DFT results

Formula & Symmetry & Case & Method & Remark & Result \\
\hline
polar orthorhombic HfO2 (space group Pca2₁) & - & clamped to the polar phase's (111) plane at -3% biaxial strain, in its own lowest orientation & r²SCAN & not checked against measurements & pseudocubic short-axis length 4.986 Å; bpc (apc ≤ bpc ≤ cpc) 5.005 Å; max(apc, bpc, cpc) 5.175 Å \\
the gas-phase dissociative ionization e⁻ + SbO → Sb + O⁺ + 2 e⁻ & - & - & r²SCAN-D4//ωB97X-D3(BJ) & not checked against measurements & thermodynamic threshold (T = 0 K) 17.94 eV \\
freestanding GaSe monolayer with one Se vacancy & - & - & dielectric-dependent range-separated hybrid r²SCAN & - & equilibrium charge state at midgap 0.00 e; largest stable q (signed) 2 e; stable charge state, min. -2 e \\
gas-phase Si2H6 activation by Ir(acac)(CO) via oxidative addition to form Ir(SiH3)2(acac)(CO) & - & acac: acetylacetonate & ωB97X-D3(BJ) & - & Si···Si separation in the product (cleaved bond) 2.85 Å; Mayer index of the scissile Si–Si bond after cleavage, in the product 0.24; r_Ir–Si (new bond, product geometry) 2.32 Å; Hirshfeld charge of the iridium atom in the product 0.11 e \\
B19 MoRh & Pmma & r2SCAN structure, axes b < a < c & LAK & the lattice has imaginary phonons at 295 K in one or more functionals & ballistic-limit conductance per cross-sectional area, current crossing the (111) plane 1.27 ×10¹⁵ S/m² \\
elementary step CH3NHCH2CH2N(CH3)CH3* → CH3N(CH3)CH2CH2NCH3* + H* at the Ni/Si-terminated (111) surface of NiSi & - & - & rev-vdW-DF2 & this method missed its lab check & activation energy from the adsorbed reactant 0.68 eV; saddle-point energy with respect to the gaseous reactant -1.19 eV \\
dissociation of adsorbed CH2NH into adsorbed CH2N and H on Mo(110) & - & - & rev-vdW-DF2 & not checked against measurements & reaction energy E_rxn, non-interacting separate adsorbates -0.59 eV \\
the gas-phase ligand exchange IrCl3 + Zn(C2H5)2 → Ir(C2H5)Cl2 + Zn(C2H5)Cl & - & - & ωB97X-D3(BJ) & - & distance between the Ir and Cl atoms of the reacting bond in the first reactant 2.18 Å; Mayer bond order of the reacting Ir-Cl bond in the first reactant 1.14; net charge on the Ir atom in reactant 1 by Hirshfeld partitioning 0.28 e; length of the reacting Zn–C bond in the second reactant 1.96 Å; Mayer bond index for the Zn-C bond that reacts in the second reactant 0.97; zinc partial charge in reactant 2 (Hirshfeld scheme) 0.48 e \\
a-InGaZnO4 (low density, 4.75 g/cc) & - & O atom (bonded to 2 In and 1 Ga; 2.76 Å from the defect) at an O vacancy holding one H (charge -1; as H on metal; the missing O was bonded to 2 In and 1 Ga; nearest metals Ga at 1.7 Å, In at 1.9 Å, Ga at 3.3 Å, Zn at 3.6 Å and In at 3.7 Å) & r²SCAN & such values missed their lab check; a learned potential made the glass; it may ionize in a larger cell; metals trap two of the electrons, and in HSE06 such forms are almost never as stable as charge +1 & NQCC C_Q for ¹⁷O 5.33 MHz; asymmetry ηQ of the quadrupole coupling tensor 0.36 \\
bare bixbyite Y2O3(111) & - & reaction Y* + CH3OH(g) → Y(OCH3)* + H* (on O) at a top Y atom (originally bonded to 5 O), 1.94 nm² cell & RPBE//r²SCAN+rVV10 & not checked against measurements; a state may be metastable & energy of reaction for ligand uptake -0.02 eV \\
gas-phase reaction ZrCp(OH)3 → ZrCp(OH)2 + OH & - & - & r²SCAN-D4//PBE0-D3(BJ) & not checked against measurements & bond dissociation enthalpy, ΔH_298 481.1 kJ/mol \\
the reaction CH2CCHCCH* → CHCCHCCH* + H* on Al/Co-terminated CoAl(110) & - & - & harmonic transition-state theory on r²SCAN+rVV10//rev-vdW-DF2 & the same calculation in rev-vdW-DF2 missed its lab check on barriers; the slab's lower magnetic state isn't used & log10 of the rate constant of the forward reaction in s⁻¹ at 200 °C 9.9; log10 of the rate constant of the forward reaction in s⁻¹ at 300 °C 10.4; log10 of the rate constant of the forward reaction in s⁻¹ at 400 °C 10.8; lg(k_rev/s⁻¹) at 300 °C, site-normalised, unit coverages 4.9; base-10 logarithm of the reactive sticking coefficient at 300 °C 0.0 \\
bixbyite In2O3 & Ia-3 & N_{O}, charge +3, 2 unpaired electrons, N relaxed off the site, no free-carrier scattering, 1e20 defects/cm³ & HSE06 (partly with r²SCAN force constants) + T-matrix and Boltzmann transport & the same calculation in r2SCAN missed its lab check on dopants that give free carriers; the defect's scattering is probably a little low; leaves out scattering by the defect's spin or reorientation; rough, as an atom is too loosely held to be harmonic & mode-averaged phonon-defect scattering rate at 0.5 THz with only the interatomic force constants (IFCs) perturbed 0.56 ns⁻¹; mode-averaged phonon-defect scattering rate at 1 THz with only the interatomic force constants (IFCs) perturbed 17 ns⁻¹; mode-averaged phonon-defect scattering rate at 1.5 THz with only the interatomic force constants (IFCs) perturbed 150 ns⁻¹; mode-averaged phonon-defect scattering rate at 2 THz with only the interatomic force constants (IFCs) perturbed 75 ns⁻¹; mode-averaged phonon-defect scattering rate at 3 THz with only the interatomic force constants (IFCs) perturbed 110 ns⁻¹; mode-averaged phonon-defect scattering rate at 4 THz with only the interatomic force constants (IFCs) perturbed 110 ns⁻¹ \\
amorphous SiO2 with 4.1 F atoms/nm² & - & Al atom (in CH3AlCl; bonded to C and Cl, and to 2 O of the surface) of reacted AlMe2Cl (split into CH3AlCl (on O) and CH3 (on Si)), coverage 0.69 per nm² & r²SCAN ΔSCF on r²SCAN+rVV10 geometries & not checked against measurements; one small patch, and a learned potential made the glass; the surface is metastable, as it has a lower form; other products may be lower & Al 2p3/2 core-level shift (CLS) referenced to Al coordinated by 2 C and Cl in the free AlMe2Cl molecule -0.04 eV; initial-state part of the Al 2p3/2 shift (relative to Al bonded to 2 C and Cl in gaseous AlMe2Cl) 0.70 eV; final-state (screening) part of the Al 2p3/2 shift (relative to Al bonded to 2 C and Cl in gaseous AlMe2Cl) -0.74 eV \\
HfZrO4 & Pc & C on O's site next to Sr on Hf's site, polar orthorhombic phase, Hf and Zr in alternate (001) planes, charge +4, at a 3-fold site of O, C1 symmetry, local vibrational mode: the 4th highest of 5 & r²SCAN & its lab check passed, but had no case like this; the structure changed as it relaxed & harmonic frequency ω 857 cm⁻¹; vibrational frequency in the harmonic approximation with the defect's C labelled as ¹³C rather than ¹²C 835 cm⁻¹ \\
As–Pd pair (neutral atoms, isolated) & - & lowest electronic state found, spin-unrestricted & scalar-relativistic r²SCAN & - & number of unpaired electrons (nα − nβ) at r = 0.35 Å 1; number of unpaired electrons (nα − nβ) at r = 0.4 Å 1; number of unpaired electrons (nα − nβ) at r = 0.45 Å 1; number of unpaired electrons (nα − nβ) at r = 0.5 Å 1; number of unpaired electrons (nα − nβ) at r = 0.6 Å 1; number of unpaired electrons (nα − nβ) at r = 0.7 Å 1 \\
a-InGaZnO (In:Ga:Zn = 3:1:2) & - & Zn atom (bonded to 4 O at 1.89 to 2.06 Å), defect-free, quenched sample 1 & r²SCAN & such values missed their lab check; a learned potential made the glass & nuclear quadrupole coupling constant C_Q of ⁶⁷Zn -13.6 MHz; asymmetry ηQ of the quadrupole coupling tensor 0.76 \\
a-InGaZnO (In:Ga:Zn = 1:1:2) & - & In atom (bonded to 5 O; 3.59 Å from the defect) at interstitial H (charge -1; as a hydroxyl; nearest metals Zn at 2.3 Å, Zn at 2.5 Å, Zn at 2.6 Å, In at 2.9 Å and Zn at 2.9 Å) & r²SCAN & not checked against measurements; a learned potential made the glass; it may ionize in a larger cell; metals trap two of the electrons, and in HSE06 such forms are almost never as stable as charge +1; includes a lasting rearrangement of the glass; without the cell's charged background, about 0.2 eV higher per unit of positive charge; with the core hole its sign may differ & initial-state In 1s core-level shift (CLS) from the mean In binding energy in the defect-free film 0.34 eV; initial-state contribution to the In 1s binding energy shift, referenced to the same atom with no defect present -0.14 eV \\
polar orthorhombic Hf0.5Zr0.5O2 (space group Pca2₁) & - & (001) film at 0% biaxial strain, one quasi-random Hf16Zr16O64 cell, lowest unconstrained path found for polarization reversal in 32 formula units & r²SCAN+rVV10 & - & volume per cation site (TS) 33.52 Å^3; computed E_gap (at the transition state) 4.67 eV \\
gas-phase dissociative ionization e⁻ + ZrCl4(OMe2) → ZrCl4⁺ + Me2O + 2 e⁻ & - & - & ωB97M-V//ωB97X-D3(BJ) & not checked against measurements & thermodynamic threshold (T = 0 K) 12.06 eV \\
a-InGaZnO (In:Ga:Zn = 2:1:3) & - & O atom (bonded to 1 In, 1 Ga and 2 Zn; to 2 In and 2 Zn without the defect; 2.76 Å from the defect) at an O vacancy holding one H (charge -1; as H on metal; the missing O was bonded to 1 In and 2 Zn; nearest metals Zn at 1.9 Å, Zn at 2.2 Å, In at 2.4 Å, In at 2.8 Å and Zn at 3.1 Å) & HSE06 on r²SCAN geometries & such values missed their lab check; a learned potential made the glass; it may ionize in a larger cell; metals trap two of the electrons, and in HSE06 such forms are almost never as stable as charge +1 & NQCC C_Q for ¹⁷O -2.57 MHz \\
layered hexagonal (held flat) GaN with Sc on 25% of the cation sites & - & clamped to the wurtzite phase's (0001) plane at +1% biaxial strain, one quasi-random Ga36Sc12N48 cell & GGA-PBEsol & the same calculation in HSE06 missed its lab check & computed E_gap (counting any defect levels) 1.86 eV \\
monoclinic ZrO2 & P21/c & N on O's site, charge 0, spin 1/2, on the O site with 3 Zr at a mean 2.09 Å, about C1 symmetry, nucleus: N with 3 Zr at 2.12 to 2.20 Å, part of the defect and with the most spin & r²SCAN on HSE06 geometries & this charge is never the stable one & CQ(¹⁴N) 6.46 MHz; atomic spin population (Voronoi partitioning) 0.828 electrons \\
W(110) with 5.3 Cl/nm² on the terrace & - & etch step *WCl4 + *Cl → WCl5(g) (the W is an adatom, and takes Cl from the terrace), 1.13 nm² cell & RPBE//r²SCAN+rVV10 & not checked against measurements; a higher saddle may lie on the way & activation barrier 0.46 eV; reverse activation energy from the adsorbed products 0.19 eV \\
cleavage of the Si-O bond in the hydrogen silsesquioxane model cluster SiH(OH)2-OSiH3 by aqueous H3PO4 & - & 3 further explicit waters, etchant at 1 mol/L, associative path & LC-ωPBE-D3(BJ)/SMD//B3LYP-D4 & this method missed its lab check & activation free energy at 25 °C (largest rise from the reactants or any earlier minimum) 70.2 kJ/mol; log10 of the per-bond transition state theory rate in s⁻¹ at 25 °C in 1 M etchant 0.5 \\
amorphous Al2O3 surface bearing 7.2 OH groups per nm² & - & full inhibitor layer of bis(dimethylamino)dimethylsilane (bound by SiMe2(NMe2)2 + H* → SiC4H12N* + C2H7N), 1.11 nm² cell, 1.8 molecules per nm² & rev-vdW-DF2//r²SCAN+rVV10 & r2SCAN+rVV10 missed its lab check on layers' densities and losses; one patch of a glass that a learned potential made; the full layer is bonded otherwise than a lone molecule; the slab has a lower form & mean energy of reaction per molecule -1.20 eV; reaction energy for refilling the vacancy left by the most weakly bound molecule -1.17 eV \\
In4Rh2Sc5 & Pbam & r2SCAN structure, axes c < a < b & PBEsol + Boltzmann transport with a constant mean free path & the same calculation in r2SCAN missed its lab check; a component's sign depends on the scattering that is assumed; so anisotropic that a polycrystal's value can lie far from the mean & ordinary RH (B ∥ a, B → 0, 295 K) -0.801 ×10⁻¹⁰ m³/C; ordinary RH (B ∥ b, B → 0, 295 K) 1.10 ×10⁻¹⁰ m³/C; normal Hall coefficient at 295 K in a weak magnetic field parallel to c (negative for n-type conduction) -5.68 ×10⁻¹⁰ m³/C; directionally averaged low-field Hall coefficient R0 at T = 295 K -1.79 ×10⁻¹⁰ m³/C \\
surface decomposition of SiBr3N(CH3)2* to SiBr2N(CH3)2* + Br* on the Si termination of TiSi2(111) in the C54 phase & - & - & RPBE//rev-vdW-DF2 & not checked against measurements & reaction energy E_rxn, non-interacting separate adsorbates -0.72 eV \\
a-HfO2 on a-In2O3 & - & O atom (bonded to 1 H at 0.97 Å, 2 In at 2.13 to 2.18 Å and 1 Hf at 2.49 Å; bonded to the added H; 0.7 Å into the amorphous In2O3 from the interface) at an O vacancy with added 2 H (charge +4; 2.1 Å into the amorphous In2O3 from the interface) in a stack & PBEsol ΔSCF on HSE06 geometries & atoms' shifts narrowly missed their lab check; one small model of the interface; the passivant doesn't stay bonded at the defect & ΔEB(O 1s) referenced to the average line position inside the a-In2O3 layer without the defect 2.52 eV; initial-state contribution to the O 1s core-level shift relative to the mean line position inside defect-free amorphous In2O3 1.61 eV; core-hole screening part of the oxygen 1s XPS peak shift from the mean position inside the defect-free amorphous In2O3 layer 0.91 eV \\
Al12W & Im-3 & r2SCAN structure & r²SCAN & - & Fermi velocity averaged over the Fermi surface 6.26 ×10⁵ m/s \\
bare Ru(0001) & - & reaction H2O → OH* + H* (dissociative adsorption), 1.01 nm² cell & r²SCAN+rVV10 & - & ZPE correction to the activation barrier, relative to the adsorbed state -0.22 eV; zero-point vibrational energy (ZPVE) correction to the TS energy, relative to the separated reactants -0.14 eV; zero-point vibrational energy (ZPVE) correction to the adsorption energy of the reactant before it reacts 0.08 eV; change in zero-point energy from the separated reactants to the product -0.06 eV \\
tetragonal (P42/nmc) Hf0.5Zr0.5O2 with Lu on 12.5% of the cation sites and compensating vacancies on 3.12% of the O sites & - & stress-free, one quasi-random Hf14Zr14Lu4O62 cell & GGA-PBEsol & the same calculation in r2SCAN+rVV10 missed its lab check & energy difference from the polar Pca2_1 phase, E − E(Pca2_1) -8.4 meV per formula unit \\